Calculated properties

[r2SCAN+rVV10] monoclinic SbXeF7 (P2_1/c, No. 14): electrons per atom (filled shells, Sb 5s) = 0.6, band centre from the valence band top (filled shells, Sb 5s) = -7.39 eV, electrons per atom (filled shells, Sb 5p) = 0.8, band centre from the valence band top (filled shells, Sb 5p) = -4.04 eV, electrons per atom (filled shells, Xe 5p) = 4.6, band centre from the valence band top (filled shells, Xe 5p) = -1.65 eV
[r²SCAN] tetragonal SmAu2Si2 (I4/mmm, No. 139): electrons per atom (filled shells, Sm 5d) = 2.3, band centre from the Fermi level (filled shells, Sm 5d) = -3.00 eV, electrons per atom (filled shells, Au 5d) = 9.6, band centre from the Fermi level (filled shells, Au 5d) = -5.80 eV, electrons per atom (filled shells, Si 3p) = 3.1, band centre from the Fermi level (filled shells, Si 3p) = -4.26 eV
[r2SCAN+U] olivine lithium cobalt arsenate: bulk modulus = 93 GPa
[r2SCAN+rVV10] hexagonal K6InS4 (P6_3mc, No. 186): absorption of a small sphere in water (400 to 700 nm) = 3.2 μm²/μm³, absorption of a small sphere in water (700 to 1350 nm) = 9.1 μm²/μm³